formula & case & functional & remark & initial-state part of the I 3d5/2 shift (relative to I bonded to Ti in gaseous titanium tetraiodide) [eV] \\
\hline
clean α-Al2O3(0001) & I atom (bonded to Ti) of intact adsorbed TiI4, coverage 0.73 per nm² & r2SCAN ΔSCF on r2SCAN+rVV10 geometries & not checked against measurements; partly dissociated, with a bond stretched by over 18%; at best metastable, as a reacted form is lower & -1.00 \\